Computed values

Y2Ge3 [Immm], neutral Y vacancy, 25-atom cell
functional: DFT (LDA)
density of states within about 0.4 eV of the Fermi level: 0.435 states/eV per atom

CoNiCuAl3 [P4mm], (110) surface, 8.1 Å film
functional: DFT-r2SCAN
net moment: 0.09 μB per atom

monoclinic ScClI₂ [C2/m, No. 12], 2D form, layer number N = 1
functional: r2SCAN+D3(BJ)
mean distance to the nearest neighbour: 2.690 Å
height between the outermost atoms: 3.410 Å
lattice constant a: 7.167 Å
lattice constant b: 11.75 Å

Cs5AuO2Te [P4/mmm]
functional: SevenNet-l3i5+D3(BJ) (machine-learned potential)
volume: 38.7 Å³ per atom

stishovite (SiO2) [P42/mnm], (100) surface, 8.4 Å film
functional: DFT-PBEsol
electron affinity: 4.09 eV
measured: SiO2 (phase not stated): electron affinity = 0.9 eV

ZnIn₂Se₄, Li_Zn in a sheet, 1/4 substitution
functional: DFT-r2SCAN
lattice constant a: 4.049 Å
height between the outermost atoms: 10.21 Å
mean distance from the doped site to its 3 nearest neighbours: 2.492 Å
change in area per atom: -0.418 %

W2MoCrN4 [P-6m2], (11-20) surface, 4.2 Å film
functional: r2SCAN+rVV10
surface energy: 2.82 J/m²

rhombohedral KBiSSe [R3m, No. 160], (112̄0) surface plane, film thickness 10.4 Å
functional: DFT-PBEsol
ionization potential: 4.49 eV

tetragonal V₄MoPt₅ [P4/mmm, No. 123], (110) surface plane, film thickness 5.7 Å
functional: DFT-r2SCAN
work function: 4.75 eV

orthorhombic PbSnTeS [Pmmm, No. 47]
functional: SevenNet-0 (machine-learned potential)
bulk modulus: 41 GPa

orthorhombic LaAg [Pnma, No. 62]
functional: rMS-RPBEl
density of states within about 0.4 eV of the Fermi level: 0.950 states/eV per atom

Pt2Ge [P31m], Pb substituting for Pt (11-fold site), 1 in 18
functional: SCAN+rVV10
density of states within about 0.4 eV of the Fermi level: 0.223 states/eV per atom